DFT results

We ran r²SCAN on Sr2Ca5Mg intermetallic in I4/mmm and found that its Sr 4d contribution to N(E_F) in states per eV per Sr atom is 1.31 and its Ca 3d contribution to N(E_F) in states per eV per Ca atom is 0.91.
We ran r2SCAN+rVV10 on the strontium indium tin nitride Sr4InSnN2 in Amm2 and found that its Sr 4d contribution to N(E_F) in states per eV per Sr atom is 0.12, its In 5s contribution to N(E_F) in states per eV per In atom is 0.060, its In 5p contribution to N(E_F) in states per eV per In atom is 0.42, its Sn 5s contribution to N(E_F) in states per eV per Sn atom is 0.028, its Sn 5p contribution to N(E_F) in states per eV per Sn atom is 0.69 and its N 2p contribution to N(E_F) in states per eV per N atom is 0.21.
When Th2Re2Si2C in C2/m is calculated with r²SCAN, the Th 6d contribution to N(E_F) in states per eV per Th atom is 0.33, the Th 5f contribution to N(E_F) in states per eV per Th atom is 0.12, the Re 5d contribution to N(E_F) in states per eV per Re atom is 0.32, the Si 3p contribution to N(E_F) in states per eV per Si atom is 0.084 and the C 2p contribution to N(E_F) in states per eV per C atom is 0.052.
We ran r²SCAN on CrCoRu in P21/m and found that its Cr 3d contribution to N(E_F) in states per eV per Cr atom is 0.87, its Co 3d contribution to N(E_F) in states per eV per Co atom is 0.76 and its Ru 4d contribution to N(E_F) in states per eV per Ru atom is 0.50.